DFT (PBEsol) predicts that RhTa₂V (space group P4/mmm) has an elastic constant C13 of 182.9 GPa, an elastic constant C33 of 342.0 GPa, an elastic constant C44 of 79.76 GPa, a νH of 0.369, a longitudinal acoustic velocity (polycrystalline average) of 4.823 km/s and a S-wave velocity of the polycrystalline material of 2.200 km/s.

DFT (PBEsol) predicts that AuFeP₂Sr₂ (space group P-6m2) (remark: not the ground state) has an elastic constant C13 of 40.46 GPa, an elastic constant C33 of 94.41 GPa, an elastic constant C44 of 32.88 GPa, a highest spin magnetic moment among all atomic sites of 2.225 Bohr magnetons, a νH of 0.280 and a longitudinal acoustic velocity (polycrystalline average) of 4.310 km/s.

hybrid DFT (HSE06) gives HfIn₂Sn (space group I-4m2) an elastic constant C13 of 54.30 GPa, an elastic constant C33 of 139.2 GPa, an elastic constant C44 of 27.84 GPa, a νH of 0.319, a longitudinal acoustic velocity (polycrystalline average) of 3.636 km/s and a S-wave velocity of the polycrystalline material of 1.875 km/s.

DFT (PBEsol) predicts that BaCaLi2P2 (space group P-3m1) has an elastic constant C13 of 29.67 GPa, an elastic constant C33 of 70.56 GPa, an elastic constant C44 of 38.05 GPa, a νH of 0.205, a longitudinal acoustic velocity (polycrystalline average) of 5.377 km/s and a S-wave velocity of the polycrystalline material of 3.274 km/s.

DFT (PBEsol) gives NbNiTa₂ (space group P4/mmm) an elastic constant C13 of 148.3 GPa, an elastic constant C33 of 302.9 GPa, an elastic constant C44 of 56.75 GPa, a νH of 0.380, a longitudinal acoustic velocity (polycrystalline average) of 4.548 km/s and a S-wave velocity of the polycrystalline material of 2.005 km/s.

optPBE-vdW predicts that HgSeSn (space group P3m1) has an elastic constant C13 of 14.04 GPa, an elastic constant C33 of 13.78 GPa, an elastic constant C44 of 7.61 GPa, a νH of 0.340, a longitudinal acoustic velocity (polycrystalline average) of 1.923 km/s and a S-wave velocity of the polycrystalline material of 0.947 km/s.

DFT-LDA predicts that CdZr2Al (space group P4/mmm) has an elastic constant C13 of 93.62 GPa, an elastic constant C33 of 153.2 GPa, an elastic constant C44 of 89.45 GPa, a νH of 0.318, a longitudinal acoustic velocity (polycrystalline average) of 4.968 km/s and a S-wave velocity of the polycrystalline material of 2.569 km/s.

DFT (PBEsol) predicts that Au3NbSe3Te (space group R3m) has an elastic constant C13 of 24.87 GPa, an elastic constant C33 of 48.10 GPa, an elastic constant C44 of 21.58 GPa, a νH of 0.274, a longitudinal acoustic velocity (polycrystalline average) of 2.747 km/s and a S-wave velocity of the polycrystalline material of 1.533 km/s.

hybrid DFT (HSE06) predicts that SSbSc₂ (space group R-3m) has an elastic constant C13 of 63.13 GPa, an elastic constant C33 of 149.1 GPa, an elastic constant C44 of 71.40 GPa, a νH of 0.237, a longitudinal acoustic velocity (polycrystalline average) of 5.744 km/s and a S-wave velocity of the polycrystalline material of 3.373 km/s.

rVV10 predicts that Mn₅SbTe₂ (space group I4/mmm) has an elastic constant C13 of 28.07 GPa, an elastic constant C33 of 59.09 GPa, an elastic constant C44 of 21.31 GPa, a highest spin magnetic moment among all atomic sites of 2.283 Bohr magnetons and a νH of 0.255.

DFT (PBEsol) gives HfPt2Ag (space group P4/mmm) an elastic constant C13 of 134.2 GPa, an elastic constant C33 of 352.3 GPa, an elastic constant C44 of 81.20 GPa, an orientationally averaged unscreened plasma frequency of 4.968 eV, an intraband plasma frequency ωp (E ∥ ab) of 5.573 eV and a Drude plasma energy ħω_p along the c axis of 3.456 eV.

DFT (r2SCAN) gives InTaTi₂ (space group P4/mmm) an elastic constant C13 of 94.87 GPa, an elastic constant C33 of 169.2 GPa, an elastic constant C44 of 91.44 GPa, an orientationally averaged unscreened plasma frequency of 4.303 eV, an intraband plasma frequency ωp (E ∥ ab) of 4.767 eV and a Drude plasma energy ħω_p along the c axis of 3.178 eV.

DFT (PBEsol) predicts that AgLiSn2Br6 (space group R3) has an elastic constant C13 of 17.45 GPa, an elastic constant C33 of 26.80 GPa, an elastic constant C44 of 5.55 GPa, a νH of 0.410, a longitudinal acoustic velocity (polycrystalline average) of 2.389 km/s and a S-wave velocity of the polycrystalline material of 0.932 km/s.

GAM predicts that BiBrSr₄Te₂ (space group I4/mmm) has an elastic constant C13 of 10.93 GPa, an elastic constant C33 of 42.92 GPa, an elastic constant C44 of 12.99 GPa, a νH of 0.235, a longitudinal acoustic velocity (polycrystalline average) of 3.158 km/s and a S-wave velocity of the polycrystalline material of 1.858 km/s.

DFT (r2SCAN) gives calcium disulfide (space group I4/mcm) an elastic constant C13 of 22.56 GPa, an elastic constant C33 of 109.7 GPa, an elastic constant C44 of 32.36 GPa, a νH of 0.239, a longitudinal acoustic velocity (polycrystalline average) of 6.367 km/s and a S-wave velocity of the polycrystalline material of 3.728 km/s.

DFT-LDA predicts that Ca₆S₅Se (space group P-62m) has an elastic constant C13 of 32.75 GPa, an elastic constant C33 of 151.8 GPa, an elastic constant C44 of 43.52 GPa, a νH of 0.245, a longitudinal acoustic velocity (polycrystalline average) of 6.401 km/s and a S-wave velocity of the polycrystalline material of 3.720 km/s.

DFT (PBEsol) gives In2AlP2As (space group P3m1) an elastic constant C13 of 38.02 GPa, an elastic constant C33 of 129.3 GPa, an elastic constant C44 of 29.91 GPa, a νH of 0.286, an empirical Vickers hardness estimate of 5.167 GPa and a longitudinal acoustic velocity (polycrystalline average) of 5.067 km/s.

hybrid DFT (HSE06) predicts that ZrAl2Ga (space group I4/mmm) has an elastic constant C13 of 43.05 GPa, an elastic constant C33 of 221.2 GPa, an elastic constant C44 of 92.73 GPa, a νH of 0.183, a longitudinal acoustic velocity (polycrystalline average) of 6.684 km/s and a S-wave velocity of the polycrystalline material of 4.164 km/s.

DFT (PBEsol) gives AuCu₂Mg (space group P4/mmm) an elastic constant C13 of 104.7 GPa, an elastic constant C33 of 157.4 GPa, an elastic constant C44 of 62.83 GPa, an orientationally averaged unscreened plasma frequency of 8.278 eV, an intraband plasma frequency ωp (E ∥ ab) of 8.204 eV and a Drude plasma energy ħω_p along the c axis of 8.422 eV.

DFT (PBEsol) gives YMn2Ga2C (space group P4/mmm) an elastic constant C13 of 82.78 GPa, an elastic constant C33 of 224.8 GPa, an elastic constant C44 of 105.6 GPa, a highest spin magnetic moment among all atomic sites of 0.884 Bohr magnetons, a νH of 0.219 and a longitudinal acoustic velocity (polycrystalline average) of 6.569 km/s.

hybrid DFT (HSE06) predicts that K3H2F (space group I4/mmm) has an elastic constant C13 of 8.37 GPa, an elastic constant C33 of 39.03 GPa, an elastic constant C44 of 11.80 GPa, a νH of 0.215, a longitudinal acoustic velocity (polycrystalline average) of 4.477 km/s and a S-wave velocity of the polycrystalline material of 2.697 km/s.

hybrid DFT (HSE06) gives BeS₅Zn₄ (space group I-4m2) an elastic constant C13 of 62.83 GPa, an elastic constant C33 of 116.0 GPa, an elastic constant C44 of 51.72 GPa, a νH of 0.289, a longitudinal acoustic velocity (polycrystalline average) of 5.863 km/s and a S-wave velocity of the polycrystalline material of 3.195 km/s.

DFT (PBEsol) gives CaLa₂Zn (space group P4/mmm) an elastic constant C13 of 20.90 GPa, an elastic constant C33 of 26.21 GPa, an elastic constant C44 of 24.70 GPa, a νH of 0.252, a longitudinal acoustic velocity (polycrystalline average) of 3.117 km/s and a S-wave velocity of the polycrystalline material of 1.795 km/s.

DFT-LDA gives At₂Cl₂Cs₂Pb (space group I4/mmm) an elastic constant C13 of 6.32 GPa, an elastic constant C33 of 34.56 GPa, an elastic constant C44 of 0.92 GPa and a νH of 0.367.